First-principles data

Al3Mo2Si in C2 by DFT-PBE => heat of formation -0.30 eV/atom
Lu3MgN in Pm-3m by DFT-r2SCAN => heat of formation -0.81 eV/atom